Simulation summary

a-InGaZnO4 at a low density of 4.75 g/cm³, O atom (bonded to 1 Ga and 2 Zn; 2.81 Å from the defect) at an O vacancy (charge 0; the missing O was bonded to 2 Ga and 1 Zn; nearest metals Ga at 2.1 Å, Ga at 2.4 Å, Zn at 2.6 Å, In at 3.6 Å and In at 3.6 Å)
functional: r2SCAN
remark: such values missed their lab check; a learned potential made the glass
nuclear quadrupole coupling constant C_Q of ¹⁷O: -4.27 MHz
asymmetry parameter of the nuclear quadrupole interaction: 0.69